{"compound": "orthorhombic Cu3NiCa4", "space_group": "#25", "method": "PET-OMat-S (machine-learned potential)", "lowest optical phonon at the zone centre (negative if imaginary) [cm⁻¹]": 59.20}
{"compound": "monoclinic Pb5Ge4Si7", "space_group": "#6", "method": "PET-MAD-S 1.6 (machine-learned potential)", "lowest optical phonon at the zone centre (negative if imaginary) [cm⁻¹]": 27.34}
{"compound": "monoclinic Pt2Ta2SiGe", "space_group": "#6", "method": "MACE-MPA-0 (machine-learned potential)", "lowest optical phonon at the zone centre (negative if imaginary) [cm⁻¹]": 69.55}
{"compound": "hexagonal PdTe", "system": "+2.25% shear strain between [1-100] and [0001]", "method": "PBEsol", "lowest optical phonon at the zone centre (negative if imaginary) [cm⁻¹]": 76.97}